[PBEsol] ZrIn₂F₆ (C2/m, No. 12), uniaxial strain ∥ [100]: +1%: atomic volume = 19.2 Å3/atom